DFT results

r2SCAN gives Zn on Mo's site in amorphous Mo2C (mean over sites) (remark: not checked against measurements; a learned potential made the glass) a substitution energy (against bulk Zn and bulk Mo) of 0.68 eV. r2SCAN+rVV10 on rescaled rev-vdW-DF2 geometries gives Sc substituting for one Si atom at a depth of 2.5 Å in Si-terminated tetragonal WSi2(112) (remark: the same calculation in rev-vdW-DF2 missed its lab check on pure metals) a substitution energy (Sc taken from solid Sc, Si returned to solid Si) of 0.83 eV and a segregation energy (from the like site 4.4 Å deep, negative if this site is favored) of -0.25 eV. r2SCAN+rVV10 on rescaled rev-vdW-DF2 geometries predicts that one niobium atom incorporated on the silicon sublattice of NiSi at 3.3 Å below the Ni/Si-terminated (010) face (axes b < a < c) (remark: the same calculation in rev-vdW-DF2 missed its lab check on pure metals) has a substitution energy (Nb taken from solid Nb, Si returned to solid Si) of 1.40 eV and a segregation energy (from the like site 5.0 Å deep, negative if this site is favored) of -0.58 eV. r2SCAN predicts that substitutional Ta on the W site in amorphous W39Si23N38 (mean over sites) (remark: not checked against measurements; a learned potential made the glass) has a substitution energy (against bulk Ta and bulk W) of -1.26 eV. RPBE on rescaled rev-vdW-DF2 geometries predicts that one scandium atom incorporated at the ruthenium lattice site 4.2 Å below the ruthenium/silicon-terminated (110) surface of RuSi with the CsCl-type structure (remark: the same calculation in rev-vdW-DF2 missed its lab check on pure metals) has a substitution energy (Sc taken from solid Sc, Ru returned to solid Ru) of 1.41 eV. r2SCAN+rVV10 on rescaled rev-vdW-DF2 geometries predicts that Sc in place of one Pt atom 4.6 Å below the Pt(111) surface (remark: the same calculation in rev-vdW-DF2 missed its lab check on pure metals) has a substitution energy (Sc taken from solid Sc, Pt returned to solid Pt) of -4.55 eV. BEEF-vdW on rescaled rev-vdW-DF2 geometries predicts that the TiN(100) surface with one Ti atom 0.2 Å below it replaced by Mn (remark: the same calculation in rev-vdW-DF2 missed its lab check on pure metals) has a substitution energy (Mn taken from a free Mn atom, Ti returned to solid Ti) of -0.51 eV and a segregation energy (from the like site 4.2 Å deep, negative if this site is favored) of -0.36 eV. PBEsol on r2SCAN geometries gives substitutional Si on the Mo site in amorphous Mo2C (mean over sites) (remark: not checked against measurements; a learned potential made the glass) a substitution energy (against bulk Si and bulk Mo) of -0.06 eV. BEEF-vdW on rescaled rev-vdW-DF2 geometries gives H substituting for one Si atom 5.4 Å below the Si-terminated (021) surface of TiSi2 in the C49 structure (axes a < c < b, H sits at the side of the vacancy, whose formation is included) (remark: the same calculation in rev-vdW-DF2 missed its lab check on pure metals; the real surface would probably be partly covered by its own adatoms) a substitution energy (H taken from gaseous ½ H2, Si returned to solid Si) of 1.65 eV. BEEF-vdW on rescaled rev-vdW-DF2 geometries gives one Co atom filling a monovacancy 0.7 Å beneath the Ru(10-10) surface (remark: the same calculation in rev-vdW-DF2 missed its lab check on pure metals; its moment differs between functionals, so its structure may too) a substitution energy (Co taken from ferromagnetic solid Co, Ru returned to solid Ru) of 0.13 eV. BEEF-vdW on rescaled rev-vdW-DF2 geometries gives Pd occupying a single Si vacancy 0.6 Å below the δ-Ni2Si(100) surface with Ni termination (axes b < a < c) (remark: the same calculation in rev-vdW-DF2 missed its lab check on pure metals; the clean slab may be magnetic) a substitution energy (Pd taken from solid Pd, Si returned to solid Si) of 2.05 eV. rev-vdW-DF2 gives one Mg atom replacing one Al atom 5.7 Å under the Al-terminated (100) face of NiAl (remark: this method missed its lab check on pure metals; the clean slab may be magnetic) a substitution energy (Mg taken from solid Mg, Al returned to solid Al) of 0.86 eV. RPBE on r2SCAN geometries predicts that substitutional Sb on the Nb site in amorphous Ni60Nb40 (mean over sites) (remark: not checked against measurements; a learned potential made the glass; only 2 sites gave a value) has a substitution energy (against bulk Sb and bulk Nb) of 0.06 eV. r2SCAN gives substitutional Ag on the Zr site in amorphous ZrB2 (mean over sites) (remark: not checked against measurements; a learned potential made the glass) a substitution energy (against bulk Ag and bulk Zr) of 3.15 eV. RPBE on rescaled rev-vdW-DF2 geometries predicts that In in place of one Ta atom 3.7 Å below the N-terminated ε-TaN(10-11) surface (remark: the same calculation in rev-vdW-DF2 missed its lab check on pure metals; metastable, as a structure with a displaced host atom lies lower) has a substitution energy (In taken from gaseous InH3 minus 3/2 H2, Ta returned to solid Ta) of 3.32 eV. rev-vdW-DF2 gives one arsenic atom incorporated on the titanium sublattice of Ti5Si3 at 0.2 Å below the Si/Ti-terminated (0001) face (remark: this method missed its lab check on pure metals; a whole plane shifted sideways, so it may depend on the slab's size) a substitution energy (As taken from gaseous AsH3 minus 3/2 H2, Ti returned to solid Ti) of -0.83 eV and a segregation energy (from the like site 5.1 Å deep, negative if this site is favored) of -1.73 eV.